Calculated properties

the aqueous oxidation of the Si-H bond of Si(SiH3)3-H (a cluster model of silicon) by peracetic acid, 3 further explicit waters, etchant at 1 mol/L, one-step oxidation by ωB97M-V/SMD//B3LYP-D4 (remark: this method missed its lab check) -> Gibbs energy of the reactant complex relative to the separated reactants (25 °C) 22.9 kJ/mol, Gibbs energy of the product complex relative to the separated reactants (25 °C) -381.1 kJ/mol
the aqueous cleavage of the Si-Si bond of SiH2F-SiH3 (a cluster model of silicon) by water, 3 further explicit waters, in pure water, associative path by PBE0-D3(BJ)/SMD//B3LYP-D4 (remark: this method missed its lab check) -> Gibbs energy of the reactant complex relative to the separated reactants (25 °C) 17.3 kJ/mol, Gibbs energy of the first intermediate relative to the separated reactants (adduct, 25 °C) 62.0 kJ/mol, Gibbs energy of the second intermediate relative to the separated reactants (with the bond broken and a new group on the center, 25 °C) 75.4 kJ/mol, Gibbs energy of the third transition state relative to the separated reactants (3 H transfers, 25 °C) 75.0 kJ/mol, Gibbs energy of the product complex relative to the separated reactants (25 °C) -76.6 kJ/mol
aqueous cleavage of the Si-O bond of Si(CH3)(OH)2-OSiH3 (a cluster model of a low-k organosilicate) by HF with acetic acid, associative mechanism, 3 additional explicit waters, preformed etchant complex at 1 mol/L by PBE0-D3(BJ)/SMD//B3LYP-D4 (remark: this method missed its lab check) -> Gibbs energy of the reactant complex relative to the separated reactants (25 °C) 10.6 kJ/mol, Gibbs energy of the first transition state relative to the separated reactants (Si-F forms, 25 °C) 59.0 kJ/mol, Gibbs energy of the first intermediate relative to the separated reactants (adduct, 25 °C) 51.3 kJ/mol, Gibbs energy of the second intermediate relative to the separated reactants (adduct, 25 °C) 34.6 kJ/mol, Gibbs energy of the third transition state relative to the separated reactants (Si-O breaks and 2 H transfers, 25 °C) 52.3 kJ/mol, Gibbs energy of the product complex relative to the separated reactants (25 °C) 5.2 kJ/mol
Si–O bond cleavage in Si(OH)F₂-OSi(OH)₃ (a cluster model of SiO₂) by HF₂⁻ in aqueous solution, 3 additional explicit water molecules, 1 M etchant, associative mechanism by ωB97M-V/C-PCM//B3LYP-D4 (remark: this method missed its lab check) -> Gibbs energy of the reactant complex relative to the separated reactants (25 °C) -8.5 kJ/mol, Gibbs energy of the first transition state relative to the separated reactants (Si-F forms and H transfer, 25 °C) 8.5 kJ/mol, Gibbs energy of the first intermediate relative to the separated reactants (adduct, 25 °C) -20.6 kJ/mol, Gibbs energy of the second transition state relative to the separated reactants (Si-F forms and H transfer, 25 °C) 24.3 kJ/mol, Gibbs energy of the second intermediate relative to the separated reactants (adduct, 25 °C) 14.1 kJ/mol, Gibbs energy of the third intermediate relative to the separated reactants (adduct, 25 °C) -8.4 kJ/mol
the aqueous cleavage of the Ge-O bond of Ge(OH)2F-OGe(OH)3 (a cluster model of GeO2) by F⁻, 3 further explicit waters, etchant at 1 mol/L, associative path by r²SCAN-D4/SMD//B3LYP-D4 (remark: this method missed its lab check) -> Gibbs energy of the reactant complex relative to the separated reactants (25 °C) -14.3 kJ/mol, Gibbs energy of the first transition state relative to the separated reactants (Ge-F forms, 25 °C) -4.6 kJ/mol, Gibbs energy of the first intermediate relative to the separated reactants (adduct, 25 °C) -39.8 kJ/mol, Gibbs energy of the second transition state relative to the separated reactants (Ge-O forms, 25 °C) -7.3 kJ/mol, Gibbs energy of the second intermediate relative to the separated reactants (adduct, 25 °C) -21.7 kJ/mol, Gibbs energy of the third transition state relative to the separated reactants (2 H transfers, 25 °C) 0.7 kJ/mol
rupture by HF in an aqueous medium of the silicon-silicon bond in the SiH(GeH₃)(SiH₃)-SiH₃ cluster used to model SiGe, 3 additional explicit water molecules, 1 M etchant, associative mechanism by PBE0-D3(BJ)/SMD//B3LYP-D4 (remark: this method missed its lab check) -> Gibbs energy of the reactant complex relative to the separated reactants (25 °C) 28.8 kJ/mol, Gibbs energy of the intermediate relative to the separated reactants (adduct, 25 °C) 84.5 kJ/mol, Gibbs energy of the second transition state relative to the separated reactants (Si-Si breaks and H transfer, 25 °C) 127.0 kJ/mol, Gibbs energy of the product complex relative to the separated reactants (25 °C) -7.4 kJ/mol
aqueous-phase scission of the silicon–oxygen bond in Si(OSiH₃)₂F-OSiH₃ (a molecular model for SiO₂) by HF, 3 additional explicit water molecules, 1 M etchant, associative mechanism by ωB97M-V/SMD//B3LYP-D4 (remark: this method missed its lab check) -> Gibbs energy of the reactant complex relative to the separated reactants (25 °C) 30.0 kJ/mol, Gibbs energy of the first transition state relative to the separated reactants (Si-F forms and H transfer, 25 °C) 35.6 kJ/mol, Gibbs energy of the intermediate relative to the separated reactants (adduct, 25 °C) 30.6 kJ/mol, Gibbs energy of the second transition state relative to the separated reactants (Si-O breaks and H transfer, 25 °C) 42.1 kJ/mol, Gibbs energy of the product complex relative to the separated reactants (25 °C) 27.4 kJ/mol
Si(NH₂)₂(OH)-NHSiH₃ + H₃PO₄ reaction in water (Si–N bond breaking, silicon nitride cluster model), 3 additional explicit water molecules, 1 M etchant, associative mechanism by r²SCAN-D4/SMD//B3LYP-D4 (remark: this method missed its lab check) -> Gibbs energy of the reactant complex relative to the separated reactants (25 °C) -22.6 kJ/mol, Gibbs energy of the first transition state relative to the separated reactants (Si-O forms and 3 H transfers, 25 °C) -8.3 kJ/mol, Gibbs energy of the first intermediate relative to the separated reactants (adduct, 25 °C) -48.0 kJ/mol, Gibbs energy of the second transition state relative to the separated reactants (H transfer, 25 °C) -18.8 kJ/mol, Gibbs energy of the second intermediate relative to the separated reactants (adduct, 25 °C) -48.3 kJ/mol, Gibbs energy of the third transition state relative to the separated reactants (Si-N breaks, 25 °C) -34.0 kJ/mol
aqueous cleavage of the Sn-O bond of Sn(OH)3-OIn(OH)2(H2O) (a cluster model of an oxide of In, Ga, Zn or Sn, such as IGZO or ITO) by F⁻, 3 additional explicit water molecules, 1 M etchant, pathway in which the metal first binds the incoming group by PBE0-D3(BJ)/SMD//B3LYP-D4 (remark: this method missed its lab check; includes the metal's uptake of water; the metal may hold too few waters; forms with a further bridge, which can be much lower, were left out) -> Gibbs energy of the reactant complex relative to the separated reactants (25 °C) -42.4 kJ/mol, Gibbs energy of the first transition state relative to the separated reactants (Sn-F forms, 25 °C) -20.0 kJ/mol, Gibbs energy of the intermediate relative to the separated reactants (with the bond whole and a new group other than water on the metal, 25 °C) -74.4 kJ/mol, Gibbs energy of the second transition state relative to the separated reactants (Sn-O breaks, 25 °C) -37.0 kJ/mol, Gibbs energy of the product complex relative to the separated reactants (25 °C) -44.5 kJ/mol
the aqueous cleavage of the Si-N bond of Si(OH)F2-NHSiH3 (a cluster model of silicon nitride) by F⁻, 3 further explicit waters, etchant at 1 mol/L, associative path by ωB97M-V/SMD//B3LYP-D4 (remark: this method missed its lab check) -> Gibbs energy of the reactant complex relative to the separated reactants (25 °C) 13.9 kJ/mol, Gibbs energy of the first transition state relative to the separated reactants (Si-O forms and 2 H transfers, 25 °C) 43.0 kJ/mol, Gibbs energy of the first intermediate relative to the separated reactants (adduct, 25 °C) 18.8 kJ/mol, Gibbs energy of the second transition state relative to the separated reactants (2 H transfers, 25 °C) 38.6 kJ/mol, Gibbs energy of the second intermediate relative to the separated reactants (adduct, 25 °C) 3.4 kJ/mol, Gibbs energy of the third transition state relative to the separated reactants (Si-F forms, 25 °C) 40.6 kJ/mol
oxidation of the Si-Si bond in the silicon cluster model SiH(SiH₃)₂-SiH₃ by H₂SO₅ in aqueous solution, 1 mol dm⁻³ preassociated etchant, 3 further water molecules treated explicitly, oxidation in one elementary step by PBE0-D3(BJ)/SMD//B3LYP-D4 (remark: this method missed its lab check) -> Gibbs energy of the reactant complex relative to the separated reactants (25 °C) 37.5 kJ/mol, Gibbs energy of the transition state relative to the separated reactants (2 Si-O bonds form, Si-Si breaks, O-O breaks and 2 H transfers, 25 °C) 114.6 kJ/mol, Gibbs energy of the product complex relative to the separated reactants (25 °C) -435.6 kJ/mol
aqueous cleavage of the Ga-O bond of Ga(OH)2(H2O)-OZn(OH)(H2O)2 (a cluster model of an oxide of In, Ga, Zn or Sn, such as IGZO or ITO) by F⁻, 3 additional explicit water molecules, 1 M etchant, pathway in which the metal first binds the incoming group by PBE0-D3(BJ)/SMD//B3LYP-D4 (remark: this method missed its lab check; includes the metal's uptake of water; the metal may hold too few waters; forms with a further bridge, which can be much lower, were left out) -> Gibbs energy of the reactant complex relative to the separated reactants (25 °C) -1.6 kJ/mol, Gibbs energy of the first transition state relative to the separated reactants (Ga-F forms, 25 °C) 27.6 kJ/mol, Gibbs energy of the intermediate relative to the separated reactants (with the bond whole and a new group other than water on the metal, 25 °C) 5.8 kJ/mol, Gibbs energy of the second transition state relative to the separated reactants (Ga-O breaks, 25 °C) 24.4 kJ/mol, Gibbs energy of the product complex relative to the separated reactants (25 °C) 13.9 kJ/mol
rupture of the Si–O linkage of Si(OSiH₃)(OH)₂-OSiH₃ (a molecular model of SiO₂) on attack by HF together with CH3COOH in water, associative mechanism, 3 additional explicit waters, preformed etchant complex at 1 mol/L by PBE0-D3(BJ)/SMD//B3LYP-D4 (remark: this method missed its lab check) -> Gibbs energy of the reactant complex relative to the separated reactants (25 °C) 14.3 kJ/mol, Gibbs energy of the first transition state relative to the separated reactants (Si-F forms, 25 °C) 56.5 kJ/mol, Gibbs energy of the first intermediate relative to the separated reactants (adduct, 25 °C) 37.6 kJ/mol, Gibbs energy of the second intermediate relative to the separated reactants (adduct, 25 °C) 40.7 kJ/mol, Gibbs energy of the product complex relative to the separated reactants (25 °C) 12.8 kJ/mol
Si(SiH₃)(OH)₂-SiH₃ + HF₂⁻ + NH₄⁺ (aqueous Si–Si cleavage, Si cluster model), associative mechanism, 3 additional explicit waters, preformed etchant complex at 1 mol/L by ωB97M-V/SMD//B3LYP-D4 (remark: this method missed its lab check) -> Gibbs energy of the reactant complex relative to the separated reactants (25 °C) 12.3 kJ/mol, Gibbs energy of the first transition state relative to the separated reactants (Si-F forms, 25 °C) 51.4 kJ/mol, Gibbs energy of the intermediate relative to the separated reactants (adduct, 25 °C) 34.5 kJ/mol, Gibbs energy of the second transition state relative to the separated reactants (Si-Si breaks and H transfer, 25 °C) 53.9 kJ/mol, Gibbs energy of the product complex relative to the separated reactants (25 °C) -110.2 kJ/mol
the aqueous cleavage of the Si-O bond of Si(OH)2F-OSi(OH)3 (a cluster model of SiO2) by OH⁻, 1 further explicit water, etchant at 1 mol/L, associative path by ωB97M-V/C-PCM//B3LYP-D4 (remark: this method missed its lab check; with so few waters the separated reactants lie too high, so the etchant seems too reactive) -> Gibbs energy of the reactant complex relative to the separated reactants (25 °C) -80.8 kJ/mol, Gibbs energy of the first transition state relative to the separated reactants (Si-O forms and H transfer, 25 °C) -37.8 kJ/mol, Gibbs energy of the intermediate relative to the separated reactants (adduct, 25 °C) -81.9 kJ/mol, Gibbs energy of the second transition state relative to the separated reactants (Si-O breaks, 25 °C) -42.6 kJ/mol, Gibbs energy of the product complex relative to the separated reactants (25 °C) -64.7 kJ/mol
aqueous reaction of water with Si(NHSiH₃)₃-NH₂ (a model cluster for silicon nitride) that breaks the Si–N bond with the help of H₂PO₄⁻, 3 additional explicit water molecules, 1 M etchant, associative mechanism by ωB97M-V/SMD//B3LYP-D4 (remark: this method missed its lab check) -> Gibbs energy of the reactant complex relative to the separated reactants (25 °C) 18.3 kJ/mol, Gibbs energy of the first transition state relative to the separated reactants (Si-O forms and H transfer, 25 °C) 47.0 kJ/mol, Gibbs energy of the intermediate relative to the separated reactants (adduct, 25 °C) 6.8 kJ/mol, Gibbs energy of the product complex relative to the separated reactants (25 °C) -48.1 kJ/mol
OH⁻-induced Si–Si cleavage of SiF₃-SiH₃ in water (cluster model for Si), 3 additional explicit water molecules, 1 M etchant, associative mechanism by r²SCAN-D4/SMD//B3LYP-D4 (remark: this method missed its lab check) -> Gibbs energy of the reactant complex relative to the separated reactants (25 °C) 36.3 kJ/mol, Gibbs energy of the first intermediate relative to the separated reactants (adduct, 25 °C) 4.4 kJ/mol, Gibbs energy of the second intermediate relative to the separated reactants (adduct, 25 °C) -68.3 kJ/mol, Gibbs energy of the third transition state relative to the separated reactants (Si-Si breaks, 25 °C) 0.0 kJ/mol, Gibbs energy of the third intermediate relative to the separated reactants (with the bond broken and a new group on the center, 25 °C) -22.8 kJ/mol, Gibbs energy of the fourth transition state relative to the separated reactants (2 H transfers, 25 °C) -19.8 kJ/mol
aqueous oxidation of the Si-Si bond of SiH2(OH)-Si(SiH3)2GeH3 (a cluster model of SiGe) by peracetic acid, multistep oxidation in 1 M etchant with 3 extra explicit solvent waters by LC-ωPBE-D3(BJ)/SMD//B3LYP-D4 (remark: this method missed its lab check) -> Gibbs energy of the reactant complex relative to the separated reactants (25 °C) 20.3 kJ/mol, Gibbs energy of the first transition state relative to the separated reactants (Si-O forms and H transfer, 25 °C) 83.4 kJ/mol, Gibbs energy of the intermediate relative to the separated reactants (adduct, 25 °C) 75.8 kJ/mol, Gibbs energy of the second transition state relative to the separated reactants (Si-O forms, Si-Si breaks and O-O breaks, 25 °C) 96.6 kJ/mol, Gibbs energy of the product complex relative to the separated reactants (25 °C) -478.7 kJ/mol
the aqueous cleavage of the Si-N bond of Si(NHSiH3)2(OH)-NHSiH3 (a cluster model of silicon nitride) by HF with HCl, 3 further explicit waters, etchant at 1 mol/L, its parts already together, associative path by ωB97M-V/SMD//B3LYP-D4 (remark: this method missed its lab check) -> Gibbs energy of the reactant complex relative to the separated reactants (25 °C) -2.7 kJ/mol, Gibbs energy of the first transition state relative to the separated reactants (Si-F forms and 2 H transfers, 25 °C) 24.7 kJ/mol, Gibbs energy of the first intermediate relative to the separated reactants (adduct, 25 °C) -14.8 kJ/mol, Gibbs energy of the second intermediate relative to the separated reactants (adduct, 25 °C) -38.8 kJ/mol, Gibbs energy of the third transition state relative to the separated reactants (Si-N breaks, 25 °C) -31.7 kJ/mol, Gibbs energy of the product complex relative to the separated reactants (25 °C) -67.3 kJ/mol
the aqueous cleavage of the Mo-O bond of MoO2(OH)-OMoO2OH (a cluster model of MoO3) by Cl⁻, 3 further explicit waters, etchant at 1 mol/L, a path on which the metal first binds the new group by r²SCAN-D4/SMD//B3LYP-D4 (remark: this method missed its lab check; includes the metal's uptake of water; the metal may hold too few waters; forms with a further bridge, which can be much lower, were left out) -> Gibbs energy of the reactant complex relative to the separated reactants (25 °C) -35.2 kJ/mol, Gibbs energy of the first transition state relative to the separated reactants (Mo-Cl forms, 25 °C) -1.0 kJ/mol, Gibbs energy of the intermediate relative to the separated reactants (with the bond whole and a new group other than water on the metal, 25 °C) -14.5 kJ/mol, Gibbs energy of the product complex relative to the separated reactants (25 °C) -15.8 kJ/mol
reaction in which peroxyacetic acid oxidizes the Ge–Si bond of Ge(OSiH₃)(SiH₃)₂-SiH₃, a molecular model of SiGe underneath its native oxide, in water, multistep oxidation in 1 M etchant with 3 extra explicit solvent waters by ωB97M-V/C-PCM//B3LYP-D4 (remark: this method missed its lab check) -> Gibbs energy of the reactant complex relative to the separated reactants (25 °C) 27.0 kJ/mol, Gibbs energy of the first transition state relative to the separated reactants (Si-O forms and H transfer, 25 °C) 90.7 kJ/mol, Gibbs energy of the intermediate relative to the separated reactants (with the bond whole, 25 °C) 77.3 kJ/mol, Gibbs energy of the second transition state relative to the separated reactants (Ge-O forms, Ge-Si breaks, O-O breaks and H transfer, 25 °C) 90.5 kJ/mol, Gibbs energy of the product complex relative to the separated reactants (25 °C) -434.8 kJ/mol
the aqueous cleavage of the Ga-As bond of GaCl2(H2O)-AsH2 (a cluster model of GaAs) by water, 3 further explicit waters, in pure water, hydrolysis by LC-ωPBE-D3(BJ)/SMD//B3LYP-D4 (remark: this method missed its lab check; includes the metal's uptake of water; the metal may hold too few waters) -> Gibbs energy of the reactant complex relative to the separated reactants (25 °C) -7.2 kJ/mol, Gibbs energy of the first transition state relative to the separated reactants (H transfer, 25 °C) 45.9 kJ/mol, Gibbs energy of the intermediate relative to the separated reactants (with the bond whole and no new group other than water on the metal, 25 °C) 16.5 kJ/mol, Gibbs energy of the second transition state relative to the separated reactants (Ga-As breaks, 25 °C) 39.5 kJ/mol, Gibbs energy of the product complex relative to the separated reactants (25 °C) -3.6 kJ/mol
aqueous-phase scission of the zirconium–oxygen bond in Zr(OH)₃-OZr(OH)₃ (a molecular model for ZrO₂) by HBr, 3 additional explicit water molecules, 1 M preassociated etchant, incoming ligand binds to the metal first by ωB97M-V/C-PCM//B3LYP-D4 (remark: this method missed its lab check; includes the metal's uptake of water; the metal may hold too few waters; forms with a further bridge, which can be much lower, were left out) -> Gibbs energy of the reactant complex relative to the separated reactants (25 °C) -133.0 kJ/mol, Gibbs energy of the first transition state relative to the separated reactants (Zr-Br forms, 25 °C) -113.7 kJ/mol, Gibbs energy of the intermediate relative to the separated reactants (with the bond whole and a new group other than water on the metal, 25 °C) -167.9 kJ/mol, Gibbs energy of the second transition state relative to the separated reactants (Zr-O breaks, 25 °C) -107.6 kJ/mol, Gibbs energy of the product complex relative to the separated reactants (25 °C) -123.6 kJ/mol
aqueous cleavage of the B-N bond of B(OH)2-NHB(NH2)2 (a cluster model of boron nitride) by OH⁻, 3 additional explicit water molecules, 1 M etchant, associative mechanism by PBE0-D3(BJ)/SMD//B3LYP-D4 (remark: this method missed its lab check) -> Gibbs energy of the reactant complex relative to the separated reactants (25 °C) 2.3 kJ/mol, Gibbs energy of the first transition state relative to the separated reactants (B-O forms and H transfer, 25 °C) 63.0 kJ/mol, Gibbs energy of the first intermediate relative to the separated reactants (adduct, 25 °C) 27.4 kJ/mol, Gibbs energy of the second transition state relative to the separated reactants (H transfer, 25 °C) 37.9 kJ/mol, Gibbs energy of the second intermediate relative to the separated reactants (adduct, 25 °C) 26.8 kJ/mol, Gibbs energy of the third transition state relative to the separated reactants (B-N breaks, 25 °C) 36.9 kJ/mol
aqueous cleavage of the Si-H bond of Si(SiH3)3-H (a cluster model of silicon) by two HF, 1 M pre-complexed etchant, +3 explicit H2O, direct reaction, no adduct formed by PBE0-D3(BJ)/SMD//B3LYP-D4 (remark: this method missed its lab check) -> Gibbs energy of the reactant complex relative to the separated reactants (25 °C) 33.3 kJ/mol, Gibbs energy of the transition state relative to the separated reactants (Si-F forms, Si-H breaks and 5 H transfers, 25 °C) 101.0 kJ/mol, Gibbs energy of the product complex relative to the separated reactants (25 °C) 1.9 kJ/mol
the aqueous cleavage of the Si-N bond of SiF3-N(SiH3)2 (a cluster model of silicon nitride) by NH2O⁻, 3 further explicit waters, etchant at 1 mol/L, associative path by LC-ωPBE-D3(BJ)/SMD//B3LYP-D4 (remark: this method missed its lab check) -> Gibbs energy of the reactant complex relative to the separated reactants (25 °C) 280.6 kJ/mol, Gibbs energy of the first intermediate relative to the separated reactants (adduct, 25 °C) -30.9 kJ/mol, Gibbs energy of the second transition state relative to the separated reactants (Si-O forms and H transfer, 25 °C) -19.2 kJ/mol, Gibbs energy of the second intermediate relative to the separated reactants (adduct, 25 °C) -73.9 kJ/mol, Gibbs energy of the third transition state relative to the separated reactants (Si-N breaks, 25 °C) -49.7 kJ/mol, Gibbs energy of the third intermediate relative to the separated reactants (adduct, 25 °C) -89.2 kJ/mol
aqueous Si–Si bond cleavage in Si(SiH₃)F₂-SiH₃ (a cluster model of silicon) by H2O with the assistance of HF, 3 additional explicit water molecules, 1 M etchant, associative mechanism by r²SCAN-D4/SMD//B3LYP-D4 (remark: this method missed its lab check) -> Gibbs energy of the reactant complex relative to the separated reactants (25 °C) 29.5 kJ/mol, Gibbs energy of the first transition state relative to the separated reactants (Si-O forms and H transfer, 25 °C) 47.8 kJ/mol, Gibbs energy of the first intermediate relative to the separated reactants (adduct, 25 °C) 33.6 kJ/mol, Gibbs energy of the second transition state relative to the separated reactants (Si-Si breaks, 25 °C) 89.5 kJ/mol, Gibbs energy of the second intermediate relative to the separated reactants (with the bond broken and a new group on the center, 25 °C) 66.9 kJ/mol, Gibbs energy of the third transition state relative to the separated reactants (4 H transfers, 25 °C) 62.8 kJ/mol
aqueous cleavage of the Si-H bond of Si(OH)-H on an edge of a ten-atom cage cut from silicon and capped with H, as on a (100) face (a cluster model of silicon) by HF, 3 additional explicit water molecules, 1 M etchant, associative mechanism by PBE0-D3(BJ)/SMD//B3LYP-D4 (remark: this method missed its lab check) -> Gibbs energy of the reactant complex relative to the separated reactants (25 °C) 10.6 kJ/mol, Gibbs energy of the first transition state relative to the separated reactants (Si-F forms and 2 H transfers, 25 °C) 51.9 kJ/mol, Gibbs energy of the intermediate relative to the separated reactants (adduct, 25 °C) 51.4 kJ/mol, Gibbs energy of the second transition state relative to the separated reactants (Si-H breaks and H transfer, 25 °C) 60.4 kJ/mol, Gibbs energy of the product complex relative to the separated reactants (25 °C) -62.7 kJ/mol
the aqueous cleavage of the Ge-Ge bond of GeH3-GeH3 (a cluster model of germanium) by OH⁻, 3 further explicit waters, etchant at 1 mol/L, direct path with no adduct by r²SCAN-D4/SMD//B3LYP-D4 (remark: this method missed its lab check) -> Gibbs energy of the reactant complex relative to the separated reactants (25 °C) 32.3 kJ/mol, Gibbs energy of the first transition state relative to the separated reactants (Ge-O forms, Ge-Ge breaks and H transfer, 25 °C) 92.7 kJ/mol, Gibbs energy of the intermediate relative to the separated reactants (with the bond broken and a new group on the center, 25 °C) 78.8 kJ/mol, Gibbs energy of the second transition state relative to the separated reactants (H transfer, 25 °C) 89.7 kJ/mol, Gibbs energy of the product complex relative to the separated reactants (25 °C) 33.5 kJ/mol
aqueous cleavage of the Si-O bond of Si(C2H5)(OH)2-OSiH3 (a cluster model of a low-k film or a silane's monolayer) by HF with H3O⁺, associative mechanism, 3 additional explicit waters, preformed etchant complex at 1 mol/L by ωB97M-V/SMD//B3LYP-D4 (remark: this method missed its lab check) -> Gibbs energy of the reactant complex relative to the separated reactants (25 °C) 16.2 kJ/mol, Gibbs energy of the first transition state relative to the separated reactants (Si-F forms and 3 H transfers, 25 °C) 63.4 kJ/mol, Gibbs energy of the first intermediate relative to the separated reactants (adduct, 25 °C) 25.8 kJ/mol, Gibbs energy of the second transition state relative to the separated reactants (H transfer, 25 °C) 52.3 kJ/mol, Gibbs energy of the second intermediate relative to the separated reactants (adduct, 25 °C) 41.5 kJ/mol, Gibbs energy of the third transition state relative to the separated reactants (Si-O breaks and H transfer, 25 °C) 45.7 kJ/mol
the aqueous cleavage of the Si-Si bond of Si(SiH3)F2-SiH3 (a cluster model of silicon) by F⁻, 3 further explicit waters, etchant at 1 mol/L, associative path by ωB97M-V/C-PCM//B3LYP-D4 (remark: this method missed its lab check) -> Gibbs energy of the reactant complex relative to the separated reactants (25 °C) 27.4 kJ/mol, Gibbs energy of the first intermediate relative to the separated reactants (adduct, 25 °C) -13.5 kJ/mol, Gibbs energy of the second intermediate relative to the separated reactants (with the bond broken and a new group on the center, 25 °C) 34.1 kJ/mol, Gibbs energy of the third transition state relative to the separated reactants (Si-O forms and H transfer, 25 °C) 42.1 kJ/mol, Gibbs energy of the product complex relative to the separated reactants (25 °C) -134.4 kJ/mol
B–O bond-breaking reaction between the borosilicate glass model cluster [B(OH)₂F-OSiH₃]⁻ and OH⁻ in aqueous medium, 3 extra explicit H2O, [etchant] = 1 M, dissociative mechanism by DLPNO-CCSD(T)/CBS//B3LYP-D4 plus ωB97M-V/SMD solvation (remark: this method missed its lab check; continuum solvation is poor at so high a charge) -> Gibbs energy of the reactant complex relative to the separated reactants (25 °C) 33.0 kJ/mol, Gibbs energy of the first transition state relative to the separated reactants (B-O breaks, 25 °C) 79.3 kJ/mol, Gibbs energy of the intermediate relative to the separated reactants (with the bond broken and nothing in its place, 25 °C) 38.4 kJ/mol, Gibbs energy of the second transition state relative to the separated reactants (B-O forms and 2 H transfers, 25 °C) 83.4 kJ/mol, Gibbs energy of the product complex relative to the separated reactants (25 °C) 6.1 kJ/mol